Sc2InAlN4 (space group #10), -1.5% biaxial strain in the (001) plane, other dimensions held / MACE-MPA-0+D3(BJ) (machine-learned potential) / total energy per atom referenced to zero strain 9.005 meV/atom / average in-plane normal stress (+ tensile, − compressive) -9.298 GPa
CoWP (space group Pnma), -0.5% biaxial strain in the (001) plane / SevenNet-l3i5 (machine-learned potential) / total energy per atom referenced to zero strain 0.573 meV/atom / average in-plane normal stress (+ tensile, − compressive) -1.496 GPa
rutile-type ZnF2, -0.8% uniaxial strain along [100] / GGA-PBEsol / total energy per atom referenced to zero strain 0.144 meV/atom / uniaxial stress (tension positive) -0.359 GPa
PtPdTe2Se2 (space group #156), +3% uniaxial strain along [11-20] / PET-MAD-S 1.6 (machine-learned potential) / total energy per atom referenced to zero strain 5.762 meV/atom / uniaxial stress (tension positive) 2.676 GPa
2H-SnS2 (space group P-3m1), +1.6% biaxial strain in the (0001) plane / BLYP+D3(BJ) (remark: doubtful: it relaxed to a cell whose proportions differ from the given one's by over 8%) / total energy per atom referenced to zero strain 4.357 meV/atom / average in-plane normal stress (+ tensile, − compressive) 1.868 GPa
CdMg3S2Se2 (space group #35), +1.5% biaxial strain in the (001) plane, other dimensions held / GGA-PBEsol / total energy per atom referenced to zero strain 3.568 meV/atom / average in-plane normal stress (+ tensile, − compressive) 1.601 GPa
zincblende CdS, +1.5% shear strain between [001] and [110] / PW91 / total energy per atom referenced to zero strain 0.474 meV/atom / shear stress σs 0.390 GPa
Hg4GeS6 (space group #9), +1.5% biaxial strain in the (001) plane / PET-OMAD-S+D3(BJ) (machine-learned potential) / total energy per atom referenced to zero strain 2.237 meV/atom / average in-plane normal stress (+ tensile, − compressive) 1.077 GPa
GaAs, +3% biaxial strain in the (001) plane / SevenNet-0 (machine-learned potential) / total energy per atom referenced to zero strain 10.72 meV/atom / average in-plane normal stress (+ tensile, − compressive) 2.366 GPa
Mg2Zn2S2SeTe (space group P1), -1% biaxial strain in the (001) plane / PET-OMat-S (machine-learned potential) / total energy per atom referenced to zero strain 1.289 meV/atom / average in-plane normal stress (+ tensile, − compressive) -0.823 GPa
SrPbTi2O6 (space group #225), -0.75% uniaxial strain along [111] / GGA-PBE / total energy per atom referenced to zero strain 0.633 meV/atom / uniaxial stress (tension positive) -1.955 GPa
SiSn (space group #51), -0.8% biaxial strain in the (001) plane / GFN1-xTB (tight binding) / total energy per atom referenced to zero strain 0.955 meV/atom / average in-plane normal stress (+ tensile, − compressive) -0.695 GPa
KAlSiO4 (space group P31c), -1% biaxial strain in the (0001) plane / PET-OMat-S (machine-learned potential) / total energy per atom referenced to zero strain 1.142 meV/atom / average in-plane normal stress (+ tensile, − compressive) -1.247 GPa
HfZrO4 (space group Pmmn), -1% biaxial strain in the (001) plane / PET-OMAD-S+D3(BJ) (machine-learned potential) / total energy per atom referenced to zero strain 3.961 meV/atom / average in-plane normal stress (+ tensile, − compressive) -6.025 GPa
Ga7AlP3As5 (space group #8), +1.6% biaxial strain in the (001) plane, other dimensions held / GFN1-xTB (tight binding) / total energy per atom referenced to zero strain 5.097 meV/atom / average in-plane normal stress (+ tensile, − compressive) 2.131 GPa
CdZn2O3 (space group #8), -1% uniaxial strain along [010] / GGA-PBEsol / total energy per atom referenced to zero strain 0.458 meV/atom / uniaxial stress (tension positive) -0.807 GPa
BaMoP2O8 (space group C2/m), -0.8% biaxial strain in the (001) plane / PET-OMat-S (machine-learned potential) / total energy per atom referenced to zero strain 0.737 meV/atom / average in-plane normal stress (+ tensile, − compressive) -1.016 GPa
CdZnSe2 (space group #160), +1% biaxial strain in the (0001) plane / GGA-PBEsol / total energy per atom referenced to zero strain 1.342 meV/atom / average in-plane normal stress (+ tensile, − compressive) 1.013 GPa
Mg2AsCl (space group #160), +3% biaxial strain in the (0001) plane, other dimensions held / GGA-PBEsol / total energy per atom referenced to zero strain 14.62 meV/atom / average in-plane normal stress (+ tensile, − compressive) 2.816 GPa
VTaO4 (space group #119), -3% biaxial strain in the (110) plane, other dimensions held / MACE-MPA-0 (machine-learned potential) / total energy per atom referenced to zero strain 22.99 meV/atom / average in-plane normal stress (+ tensile, − compressive) -10.02 GPa
CaCu5-type LaCo5, -2% biaxial strain in the (0001) plane / SevenNet-l3i5 (machine-learned potential) / total energy per atom referenced to zero strain 6.031 meV/atom / average in-plane normal stress (+ tensile, − compressive) -3.417 GPa
Mo2SeTe3 (space group #156), +1.6% uniaxial strain along [0001] / rev-vdW-DF2 / total energy per atom referenced to zero strain 0.677 meV/atom / uniaxial stress (tension positive) 0.656 GPa
WC-type MoN (space group P-6m2), -1% biaxial strain in the (10-10) plane / SevenNet-0 (machine-learned potential) / total energy per atom referenced to zero strain 3.106 meV/atom / average in-plane normal stress (+ tensile, − compressive) -4.875 GPa
CdHgSeTe (space group Pmm2), -1% biaxial strain in the (001) plane / GGA-PBE / total energy per atom referenced to zero strain 0.874 meV/atom / average in-plane normal stress (+ tensile, − compressive) -0.396 GPa
CoNiSi4 (space group #123), +2% biaxial strain in the (001) plane / GFN1-xTB (tight binding) / total energy per atom referenced to zero strain 4.257 meV/atom / average in-plane normal stress (+ tensile, − compressive) 2.476 GPa
La3FeAl2O9 (space group #123), +2% uniaxial strain along [001], other dimensions held / PET-OMat-S (machine-learned potential) / total energy per atom referenced to zero strain 3.689 meV/atom / uniaxial stress (tension positive) 5.031 GPa
In2GaP2As (space group #156), +3% biaxial strain in the (10-10) plane, other dimensions held / PET-OMAD-S (machine-learned potential) / total energy per atom referenced to zero strain 19.58 meV/atom / average in-plane normal stress (+ tensile, − compressive) 3.989 GPa
24R-SiC (space group R3m), +1.5% biaxial strain in the (0001) plane, other dimensions held / GGA-PBEsol / total energy per atom referenced to zero strain 8.444 meV/atom / average in-plane normal stress (+ tensile, − compressive) 8.516 GPa
InGaAlP3 (space group #156), +2% biaxial strain in the (10-10) plane / GGA-PBEsol / total energy per atom referenced to zero strain 8.056 meV/atom / average in-plane normal stress (+ tensile, − compressive) 2.939 GPa
Ta2NbCrN4 (space group #156), -0.75% biaxial strain in the (11-20) plane / SevenNet-0 (machine-learned potential) (remark: doubtful: it relaxed to a cell whose proportions differ from the given one's by over 8%) / total energy per atom referenced to zero strain 0.971 meV/atom / average in-plane normal stress (+ tensile, − compressive) -1.711 GPa
monoclinic Na2CO3, -1.5% biaxial strain in the (001) plane / PBEsol+D3(BJ) / total energy per atom referenced to zero strain 1.996 meV/atom / average in-plane normal stress (+ tensile, − compressive) -1.972 GPa
LaLuO3 (space group #156), +4.5% shear strain between [0001] and [1-100] / GGA-PBE / total energy per atom referenced to zero strain 5.396 meV/atom / shear stress σs 2.533 GPa